Relaxed structures from a DFT study of an Al vacancy near the interface of Al2O3 on Al0.25Ga0.75N(0001)

They can include metastable forms and reference structures, such as a clean host or a free molecule. Learned potentials proposed many of the starting structures, and made any amorphous part.

A periodic cell (Al141Ga112H8N150O158, charge -3), relaxed in HSE06:
569
Lattice="11.037 11.47 0 -11.92 11.47 0 -0.3357 -0.4538 23.5157" pbc="T T T"
N -8.429 12.363 0.022
N 3.059 12.367 0.004
N -6.337 14.65 0.039
N 5.141 14.668 0.049
N 2.534 4.001 0.119
N -0.516 4.802 0.119
N -3.616 5.509 0.09
N 0.813 10.103 0.054
N -3.194 13.872 0.148
N 2.091 15.482 0.116
N -0.973 16.281 0.099
N -4.079 16.967 0.067
N 0.356 21.572 0.068
N 0.357 1.688 0.209
N 4.713 6.29 0.199
N -4.548 8.61 0.199
N 6.921 8.595 0.182
N 3.952 9.333 0.246
N -0.08 13.164 0.188
N 8.292 13.878 0.172
N 4.28 17.782 0.199
N 1.742 7.086 0.275
N -1.423 7.857 0.329
N -7.526 9.347 0.268
N -2.355 10.936 0.314
N 9.109 10.93 0.328
N -5.382 11.64 0.324
N 6.097 11.643 0.314
N 1.296 18.565 0.282
N -1.887 19.325 0.33
Ga 2.575 10.636 0.749
Al -6.746 12.931 0.733
Al 4.735 12.939 0.725
Ga -9.737 13.653 0.731
Ga 1.748 13.661 0.713
Ga -1.439 14.491 0.739
Ga -4.569 15.192 0.689
Ga 6.917 15.201 0.701
Ga -0.995 3.016 0.764
Ga 1.23 5.259 0.806
Ga -1.888 6.013 0.818
Ga -4.934 6.777 0.785
Al 3.492 7.578 0.84
Ga 0.368 8.365 0.849
Ga -8.916 10.631 0.766
Ga -0.515 11.351 0.799
Ga -7.596 15.934 0.766
Ga 3.876 15.958 0.762
Ga 0.777 16.734 0.795
Ga -2.349 17.477 0.804
Ga -5.38 18.236 0.778
Al 3.049 19.055 0.845
Ga -0.97 22.815 0.813
Ga -2.801 9.107 0.896
Ga 8.663 9.102 0.901
Al -5.809 9.844 0.875
Al 5.667 9.842 0.855
Al -3.633 12.194 0.879
Al 7.842 12.197 0.887
Ga -0.09 19.829 0.85
N -0.965 2.972 2.712
N 4.311 4.485 2.721
N -4.959 6.801 2.738
N 6.519 6.797 2.727
N 3.397 7.557 2.72
N 5.658 9.892 2.735
N -8.936 10.669 2.725
N 2.55 10.671 2.702
N -0.533 11.372 2.736
N -6.755 12.862 2.675
N 4.726 12.868 2.66
N -9.772 13.637 2.704
N 1.709 13.641 2.684
N -1.411 14.443 2.691
N -4.528 15.195 2.685
N 6.953 15.199 2.69
N 3.869 15.966 2.718
N 0.79 16.775 2.748
N 2.952 19.033 2.732
N 1.237 5.298 2.752
N -1.866 6.014 2.765
N 0.393 8.308 2.783
N -2.756 9.092 2.809
N 8.719 9.093 2.814
N -5.823 9.892 2.755
N 10.941 11.371 2.754
N -3.684 12.152 2.755
N 7.797 12.155 2.758
N -2.316 17.485 2.758
N -0.056 19.779 2.791
Ga 2.546 3.974 3.349
Ga 4.749 6.28 3.348
Ga 3.864 9.367 3.338
Al -5.421 11.652 3.343
Al 6.056 11.655 3.332
Al -8.483 12.399 3.344
Al 2.996 12.402 3.328
Ga -0.079 13.17 3.345
Ga -6.286 14.662 3.324
Ga 5.189 14.666 3.319
Ga 2.102 15.446 3.338
Ga 0.359 1.697 3.363
Ga -0.53 4.748 3.39
Ga -3.649 5.504 3.362
Al 1.68 7.041 3.364
Ga -1.411 7.808 3.382
Ga -4.526 8.579 3.41
Ga 6.947 8.577 3.402
Ga -7.617 9.365 3.351
Ga 0.81 10.118 3.39
Ga -2.317 10.89 3.391
Ga 9.154 10.89 3.4
Ga -3.188 13.945 3.35
Ga 8.288 13.946 3.361
Ga -0.977 16.217 3.376
Ga -4.094 16.972 3.359
Ga 4.306 17.754 3.354
Al 1.233 18.514 3.37
Ga -1.859 19.276 3.384
Ga 0.359 21.584 3.403
N 1.657 7.016 5.246
N -5.408 11.639 5.24
N 6.077 11.647 5.218
N 2.956 12.359 5.231
N 0.304 1.715 5.317
N -2.703 2.469 5.312
N 2.537 3.966 5.296
N -0.559 4.697 5.342
N -3.676 5.535 5.308
N -6.694 6.306 5.306
N 4.793 6.3 5.294
N -1.456 7.828 5.321
N 6.985 8.55 5.341
N -7.649 9.379 5.297
N 3.836 9.376 5.273
N -10.662 10.12 5.346
N 0.82 10.116 5.321
N -2.318 10.828 5.333
N 9.164 10.832 5.347
N -8.524 12.357 5.258
N -0.14 13.186 5.29
N -3.147 13.938 5.304
N -6.283 14.674 5.278
N 5.194 14.677 5.267
N 2.092 15.439 5.282
N -1.004 16.17 5.329
N -4.117 17.006 5.308
N 1.212 18.499 5.264
N -1.892 19.301 5.331
N -4.5 8.553 5.355
Ga 4.313 4.5 5.897
Ga -1.883 6.019 5.929
Al -4.958 6.794 5.912
Al 6.52 6.8 5.914
Ga -8.063 7.571 5.915
Ga 3.418 7.569 5.898
Ga 0.345 8.312 5.924
Al -2.75 9.075 5.934
Al 8.724 9.076 5.936
Ga -5.857 9.857 5.921
Ga 5.628 9.867 5.899
Al -8.935 10.62 5.932
Al 2.548 10.622 5.925
Ga -3.64 12.139 5.927
Ga 7.829 12.144 5.935
Ga -6.75 12.889 5.907
Ga 4.723 12.885 5.901
Ga 1.649 13.647 5.946
Al -1.423 14.418 5.94
Ga -4.512 15.195 5.92
Ga 6.96 15.194 5.923
Ga 3.867 15.961 5.891
Ga 0.772 16.713 5.946
Ga -2.324 17.488 5.925
Ga -0.102 19.786 5.943
Ga -0.1 -0.089 5.97
Ga 2.088 2.185 5.952
Al -0.987 2.951 5.956
Ga 1.216 5.248 5.957
Ga -0.536 11.378 5.954
N 4.26 4.476 7.83
N -4.961 6.787 7.793
N 6.521 6.798 7.797
N 3.414 7.582 7.817
N 0.338 8.268 7.84
N -2.741 9.079 7.822
N 8.748 9.087 7.825
N 5.6 9.877 7.815
N -8.92 10.588 7.831
N 2.57 10.583 7.796
N 4.716 12.895 7.827
N -1.443 14.368 7.843
N 3.813 15.946 7.822
N -0.065 -0.062 7.923
N 2.047 2.209 7.925
N -0.995 2.89 7.863
N -4.056 3.685 7.865
N 1.238 5.198 7.924
N -1.879 5.991 7.863
N -8.067 7.607 7.857
N -5.912 9.855 7.865
N -0.521 11.407 7.883
N -3.655 12.162 7.877
N 7.836 12.168 7.887
N -6.77 12.898 7.854
N 1.595 13.683 7.893
N -4.495 15.16 7.868
N 0.791 16.689 7.909
N -2.314 17.472 7.862
N -0.102 19.773 7.887
Ga -6.743 6.279 8.406
Ga 4.737 6.298 8.429
Ga -4.529 8.594 8.443
Ga -6.304 14.692 8.443
Ga 5.165 14.67 8.449
Al 0.315 1.679 8.548
Al -2.75 2.44 8.474
Al 2.562 3.955 8.482
Ga -0.585 4.707 8.514
Ga -3.655 5.5 8.479
Ga 1.675 7.041 8.505
Ga -1.417 7.78 8.51
Ga 6.938 8.621 8.452
Al -7.639 9.347 8.486
Al 3.863 9.347 8.47
Ga -10.681 10.079 8.543
Ga 0.825 10.062 8.544
Ga -2.287 10.868 8.5
Ga 9.179 10.875 8.502
Ga -5.43 11.639 8.509
Ga 6.036 11.647 8.511
Ga -8.534 12.374 8.512
Al -0.123 13.135 8.516
Al -3.184 13.903 8.458
Al 2.108 15.417 8.473
Ga -1.024 16.173 8.505
Ga -4.094 16.988 8.472
Ga 1.225 18.503 8.521
Ga -1.874 19.253 8.51
Ga 2.946 12.346 8.569
N 4.058 9.201 10.236
N 4.767 6.212 10.337
N -6.746 6.267 10.308
N -3.168 13.92 10.34
N -2.723 2.464 10.358
N 2.639 3.947 10.393
N -3.698 5.51 10.424
N -1.469 7.701 10.446
N -4.576 8.66 10.371
N 6.982 8.685 10.38
N -7.655 9.369 10.385
N 0.639 9.932 10.375
N -2.342 10.867 10.441
N 9.213 10.876 10.446
N 2.959 12.517 10.429
N -6.323 14.703 10.379
N 5.164 14.737 10.37
N 2.161 15.485 10.366
N -4.119 16.993 10.418
N 0.289 1.671 10.5
N -0.621 4.673 10.486
N 1.683 6.985 10.473
N -10.643 10.034 10.507
N -5.491 11.638 10.47
N 6.017 11.665 10.474
N -8.567 12.338 10.479
N -0.18 13.126 10.451
N -1.067 16.151 10.475
N 1.225 18.488 10.491
N -1.855 19.214 10.456
Ga 1.221 5.181 10.892
Ga -5.023 6.827 10.948
Ga 6.478 6.869 10.935
Ga 3.491 7.614 10.948
Ga -4.524 15.174 10.916
Ga 0.767 16.66 10.913
Ga -4.113 3.7 10.958
Al 4.376 4.528 10.983
Ga -8.009 7.539 11.04
Ga -2.753 9.071 10.974
Ga 8.754 9.095 10.996
Al -5.913 9.864 10.996
Al 5.551 9.877 10.96
Ga -6.809 12.953 11.024
Ga 4.636 12.977 11.032
Ga 1.629 13.669 10.978
Al -1.474 14.37 11.023
Al 3.908 16.009 10.953
Ga 2.072 2.207 11.062
Al -1.046 2.916 11.052
Ga 0.326 8.255 11.1
Al -8.939 10.578 11.114
Ga -0.494 11.203 11.068
Ga -3.667 12.136 11.06
Ga 7.817 12.141 11.057
Ga -1.975 5.988 11.17
Ga -11.994 11.277 11.181
Ga -2.394 17.466 11.172
Ga -0.112 19.713 11.159
H -3.668 12.202 12.606
H 7.916 12.18 12.598
O 1.144 4.925 12.726
O -4.993 7.288 12.72
O 6.602 7.313 12.717
O -6.207 9.851 12.733
O 5.339 9.872 12.737
O 4.3 16.224 12.659
O -7.685 7.343 12.844
O 3.876 7.441 12.776
O -2.535 8.864 12.807
O -7.178 13.466 12.849
O -4.575 14.833 12.755
O 6.842 14.826 12.796
O -7.195 16.189 12.754
O 0.663 16.441 12.751
O -2.851 20.429 12.826
O -1.097 2.944 12.889
O -0.334 10.456 12.879
O -8.907 10.798 12.91
O 4.252 13.512 12.941
O 1.403 13.838 12.905
O -1.513 14.427 12.856
O 1.873 2.377 12.997
O -2.538 6.071 13.018
O 0.171 7.771 13.016
O -2.905 17.59 13.017
O -0.697 22.199 12.991
O -0.214 19.347 13.063
Al -3.458 7.568 13.535
O 2.6 11.226 13.454
Al -3.766 19.114 13.547
Al -6.219 14.834 13.62
Al 0.127 14.93 13.614
Al 0.504 3.503 13.665
Al -6.285 8.218 13.703
Al 5.322 8.23 13.677
Al 5.143 14.927 13.691
Al -2.77 2.84 13.759
Al 3.986 6.004 13.787
Al 0.821 6.319 13.769
Al -7.33 10.728 13.837
Al 2.732 13.029 13.754
Al -3.138 14.326 13.751
Al 0.398 17.839 13.81
Al -1.045 9.011 13.891
Al 4.245 10.654 13.866
Al 0.94 10.851 14.024
Al -8.587 13.608 13.983
Al 3.571 17.292 13.971
Al -1.356 20.664 13.953
Al -10.357 11.163 14.181
O -0.392 5.338 14.606
O 2.4 6.137 14.64
O -4.53 8.54 14.747
O 6.956 8.533 14.748
O 8.178 12.749 14.651
O -3.186 12.767 14.664
O -0.822 16.936 14.694
O 1.917 17.646 14.73
Al -2.168 5.693 14.789
O -6.366 11.862 14.811
O 0.039 12.157 14.797
Al -2.591 17.206 14.816
O 5.102 6.722 14.919
O 4.274 9.245 14.888
O -7.294 9.319 14.881
O 4.919 11.911 14.897
O -7.762 14.97 14.851
O 3.931 15.689 14.931
O -6.409 6.849 14.969
O -1.879 7.589 14.99
O -8.816 12.148 15.008
O -2.881 15.447 15.044
O -2.368 19.103 15.018
O 0.416 0.812 15.056
O -2.493 3.944 15.067
O 0.733 9.496 15.12
O -2.001 10.178 15.076
O 9.456 10.214 15.111
O -5.215 14.368 15.079
O 0.293 21.143 15.131
Al -1.691 11.901 15.227
O 6.173 14.382 15.154
Al 9.689 11.934 15.251
O 0.844 3.348 15.404
Al -4.856 12.545 15.421
O 0.35 14.796 15.366
O -3.963 5.872 15.514
Al 6.503 12.571 15.453
O 2.433 12.799 15.485
O -4.402 17.309 15.548
Al -3.47 9.525 15.794
Al 7.995 9.529 15.823
Al 6.501 7.224 16.005
Al -4.987 7.25 16.019
Al -3.999 4.159 16.206
Al 0.604 13.189 16.246
Al -4.388 15.584 16.18
Al -0.121 4.747 16.327
Al -0.545 16.198 16.334
Al 2.376 6.336 16.405
O -4.211 10.986 16.367
O 7.199 10.984 16.37
Al -7.381 12.215 16.354
Al 3.97 12.418 16.462
Al 1.855 17.862 16.479
Al 0.537 1.933 16.554
Al -7.462 9.028 16.568
Al 4.031 9.067 16.587
Al -7.547 15.315 16.583
O -1.285 12.742 16.688
Al 3.984 15.582 16.665
O -1.18 1.297 16.773
O -1.732 5.692 16.829
O -8.997 8.138 16.771
O 2.541 8.082 16.75
Al 0.992 9.044 16.779
Al 0.531 20.629 16.785
O 0.759 6.137 16.869
Al -1.843 7.471 16.909
O -2.232 17.19 16.901
O -3.489 8.184 16.977
O -5.739 12.794 17.03
O 0.27 17.588 16.996
Al -2.297 18.965 16.965
O -3.958 19.665 17.003
O 5.692 12.802 17.084
O -8.082 13.723 17.143
O 5.306 7.952 17.224
O -5.97 15.862 17.236
O 3.284 5.099 17.286
O -6.169 7.976 17.259
O -0.672 8.761 17.316
O -7.507 10.666 17.313
O 3.917 10.714 17.311
O 3.536 14.009 17.298
O -1.121 20.289 17.301
O 5.566 16.049 17.355
O 2.848 16.751 17.419
O -0.209 3.418 17.554
O -0.675 15.011 17.621
O -3.384 15.065 17.632
O -2.988 3.717 17.692
Al -2.092 13.822 17.815
Al 6.717 11.728 17.913
Al -4.693 11.755 17.896
O 1.205 12.785 17.944
Al -1.884 2.386 17.952
O -10.421 12.814 18.009
O -9.908 9.844 18.372
O 1.572 9.792 18.355
O -3.282 12.527 18.488
Al -2.829 16.571 18.539
Al -2.383 5.249 18.578
O 8.04 12.558 18.629
Al -8.652 13.709 18.81
O -1.746 7.099 18.875
Al 5.069 7.585 18.94
Al 2.918 13.798 18.917
O -2.154 18.725 18.92
Al -6.407 7.614 18.974
Al -1.176 9.222 18.979
Al -6.027 16.007 19.046
Al -1.648 20.664 19
O -5.535 10.745 19.089
O 5.907 10.683 19.083
Al -10.411 11.403 19.116
Al 1.116 11.407 19.064
O 2.108 3.594 19.217
Al 2.932 5.22 19.235
O 8.68 10.038 19.232
Al -7.366 10.603 19.213
Al 4.093 10.587 19.211
O -0.595 10.927 19.171
Al 5.491 16.073 19.167
O -1.082 22.402 19.2
Al 0.277 3.353 19.331
O 4.655 5.919 19.297
O 3.75 8.74 19.264
O -7.725 8.771 19.291
O -2.762 10.012 19.255
Al -0.15 14.878 19.333
O 1.69 15.103 19.278
Al 2.478 16.761 19.291
O -6.811 5.968 19.435
O 1.693 6.565 19.36
O 1.24 18.088 19.424
O -0.944 2.068 19.481
O -0.817 4.839 19.517
Al 1.953 8.37 19.524
Al -2.021 11.886 19.546
O -8.517 12.011 19.478
O 3.013 12.037 19.502
O -1.286 13.523 19.458
O -7.136 14.667 19.536
Al 1.513 19.888 19.548
O -3.894 5.139 19.647
Al 9.39 11.859 19.563
O -1.319 16.353 19.597
O -4.377 16.551 19.556
Al -0.176 6.574 19.697
Al -4.351 9.625 19.733
Al 7.113 9.589 19.721
O 4.412 14.713 19.657
Al -0.628 18.095 19.713
O -4.972 8.039 19.826
O 6.494 8 19.813
O 0.126 8.427 19.96
O -0.29 19.967 20
O 1.169 11.129 20.999
O -10.336 11.155 21.031
O 0.552 3.512 21.222
O 3.045 5.039 21.171
O 3.995 10.529 21.193
O -7.469 10.569 21.204
O -5.2 13.482 21.209
O 0.102 15.022 21.228
O 2.598 16.549 21.214
O 2.055 8.589 21.342
O -2.629 12.019 21.262
O 8.842 12.005 21.297
O 6.283 13.471 21.274
O -9.407 8.637 21.37
O -8.507 13.681 21.438
O 2.96 13.692 21.435
Al -6.693 14.328 21.417
O -6.126 16.154 21.416
O -2.529 3.768 21.507
O -0.656 6.292 21.465
O -4.241 9.703 21.506
O 7.226 9.669 21.494
Al 2.759 11.859 21.532
Al 4.809 14.349 21.48
O -2.991 15.241 21.484
O 5.389 16.189 21.468
Al -4.329 16.51 21.511
O -1.078 17.81 21.491
Al -3.856 5.069 21.561
O -3.448 6.874 21.634
O -6.639 7.605 21.626
O 4.819 7.554 21.597
O -1.44 9.214 21.629
Al 0.49 9.534 21.62
Al -8.733 11.859 21.553
O -3.905 18.305 21.604
O -1.914 20.681 21.634
Al 0.035 21.006 21.63
Al -0.873 4.466 21.713
Al 1.796 15.049 21.742
Al -1.332 15.973 21.677
Al 2.243 3.556 21.752
Al 4.467 5.811 21.849
Al -4.843 8.02 21.772
Al 6.621 7.986 21.755
Al -3.587 13.52 21.772
Al 7.902 13.516 21.796
Al 4.044 17.321 21.833
Al 3.675 8.925 21.898
Al -7.79 8.962 21.918
Al -1.833 7.477 22.02
Al -2.72 10.416 22.008
Al 8.732 10.401 22.023
Al -2.3 18.947 22.018
H 0.016 1.213 22.705
H -0.42 12.694 22.685
H 1.371 6.654 22.772
H -5.693 11.161 22.816
H 5.791 11.172 22.806
H 0.928 18.134 22.779
